First-principles data

MgPd₂Ga (P4/mmm), neutral gallium monovacancy, 32-site supercell / r2SCAN meta-GGA / average nearest-neighbor outward relaxation at the defect site 0.018 Å / maximum change in position of a host atom 0.118 Å
ScAl₅N₆ (P4̄m2), neutral scandium monovacancy, 48-site supercell / r2SCAN meta-GGA / average nearest-neighbor outward relaxation at the defect site 0.329 Å / maximum change in position of a host atom 0.339 Å
Cs2PaF7 (C2/c), neutral F vacancy (site 1 of 4), 40-atom cell / DFT (PBEsol) / average nearest-neighbor outward relaxation at the defect site 0.253 Å / maximum change in position of a host atom 0.663 Å
Zr₃Ta₂AlC₂ (P3m1), neutral tantalum monovacancy (site 1 of 2), 32-site supercell / r2SCAN meta-GGA / average nearest-neighbor outward relaxation at the defect site 0.058 Å / maximum change in position of a host atom 0.100 Å
Mg₄Pd₃In (P4/mmm), neutral indium monovacancy, 32-site supercell / r2SCAN meta-GGA / average nearest-neighbor outward relaxation at the defect site -0.030 Å / maximum change in position of a host atom 0.160 Å
YSc₂Pd₄In (R3̄m), neutral scandium-on-yttrium antisite defect, 32-site supercell / r2SCAN meta-GGA / average nearest-neighbor outward relaxation at the defect site -0.100 Å / maximum change in position of a host atom 0.116 Å
Li2CdGe (Fm-3m), neutral Li vacancy, 32-atom cell / r2SCAN meta-GGA / average nearest-neighbor outward relaxation at the defect site -0.229 Å / maximum change in position of a host atom 0.445 Å
ScWCr₄ (F4̄3m), neutral scandium-on-chromium antisite defect, 24-site supercell / r2SCAN meta-GGA / average nearest-neighbor outward relaxation at the defect site 0.099 Å / maximum change in position of a host atom 0.112 Å
Ga₂Al₄P₃Sb₃ (P4̄m2), neutral phosphorus-on-aluminum antisite defect (site 1 of 2), 24-site supercell / r2SCAN meta-GGA / average nearest-neighbor outward relaxation at the defect site 0.040 Å / maximum change in position of a host atom 0.097 Å
AlSiP₃ (Pnma), neutral phosphorus-on-silicon antisite defect, 40-site supercell / r2SCAN meta-GGA / average nearest-neighbor outward relaxation at the defect site -0.008 Å / maximum change in position of a host atom 0.029 Å
NbW₂MoCo₈ (P4̄m2), neutral cobalt monovacancy (site 2 of 2), 24-site supercell / r2SCAN meta-GGA / average nearest-neighbor outward relaxation at the defect site -0.107 Å / maximum change in position of a host atom 0.141 Å
WSTe (P-6m2), neutral S-on-W antisite (next to 6 S), 24-atom cell / r2SCAN+D3(BJ) / average nearest-neighbor outward relaxation at the defect site 0.077 Å / maximum change in position of a host atom 0.094 Å
Pt₄NiCuAl₉ (Cm), neutral aluminum monovacancy (site 8 of 9), 45-site supercell / r2SCAN meta-GGA / average nearest-neighbor outward relaxation at the defect site -0.011 Å / maximum change in position of a host atom 0.055 Å
In2Al5As7 (Cm), neutral As-on-In antisite (site 2 of 2), 42-atom cell / r2SCAN meta-GGA / average nearest-neighbor outward relaxation at the defect site 0.003 Å / maximum change in position of a host atom 0.068 Å
rhombohedral Y₂Fe₁₇N₃ (R3̄m), neutral iron monovacancy (site 3 of 4), 44-site supercell / r2SCAN meta-GGA / average nearest-neighbor outward relaxation at the defect site 0.022 Å / maximum change in position of a host atom 0.123 Å
In₃Ga₄Sb₇ (P1), neutral antimony monovacancy (site 7 of 7), 28-site supercell / DFT (PBEsol) / average nearest-neighbor outward relaxation at the defect site -0.269 Å / maximum change in position of a host atom 1.306 Å